Calculated properties

Calculations on the gas-phase protolysis TaH3Cp2 + CH3OH → TaH3(CH3O)Cp + CpH with transition-state theory with Eckart tunneling on ωB97M-V//ωB97X-D3(BJ) (remark: this method missed its lab check on rates) yield a log10(k_∞/cm³ molecule⁻¹ s⁻¹) at 100 °C of -33.3, a log10(k_∞/cm³ molecule⁻¹ s⁻¹) at 200 °C of -29.2, a log10(k_∞/cm³ molecule⁻¹ s⁻¹) at 300 °C of -26.5 and a log10(k_∞/cm³ molecule⁻¹ s⁻¹) at 400 °C of -24.5. With transition-state theory with Eckart tunneling on ωB97M-V//ωB97X-D3(BJ), we obtain for the gas-phase ligand exchange SiHCl3 + SiH4 → SiH2Cl2 + SiH3Cl (remark: not checked against measurements) a log10(k_∞/cm³ molecule⁻¹ s⁻¹) at 100 °C of -39.7, a log10(k_∞/cm³ molecule⁻¹ s⁻¹) at 200 °C of -34.0, a log10(k_∞/cm³ molecule⁻¹ s⁻¹) at 300 °C of -30.2 and a log10(k_∞/cm³ molecule⁻¹ s⁻¹) at 400 °C of -27.6. With transition-state theory with Eckart tunneling on PW6B95-D3(BJ)//ωB97X-D3(BJ), we obtain for the exchange reaction SiF3CH3(g) + Al(CH3)3(g) → SiF2(CH3)2(g) + Al(CH3)2F(g) (remark: not checked against measurements) a log10(k_∞/cm³ molecule⁻¹ s⁻¹) at 100 °C of -22.0, a log10(k_∞/cm³ molecule⁻¹ s⁻¹) at 200 °C of -20.6, a log10(k_∞/cm³ molecule⁻¹ s⁻¹) at 300 °C of -19.6 and a log10(k_∞/cm³ molecule⁻¹ s⁻¹) at 400 °C of -18.9. With transition-state theory with Eckart tunneling on CCSD(T)//ωB97X-D3(BJ), we obtain for the gas-phase formation of Ti(NH2NH)Cl3 and CH4 from Ti(CH3)Cl3 and N2H4 by protonolysis (remark: the same calculation in ωB97M-V missed its lab check on rates; its basis overbinds saddles with such heavy atoms, so the barrier is probably too low) a log10(k_∞/cm³ molecule⁻¹ s⁻¹) at 100 °C of -18.0, a log10(k_∞/cm³ molecule⁻¹ s⁻¹) at 200 °C of -17.4, a log10(k_∞/cm³ molecule⁻¹ s⁻¹) at 300 °C of -17.0 and a log10(k_∞/cm³ molecule⁻¹ s⁻¹) at 400 °C of -16.7.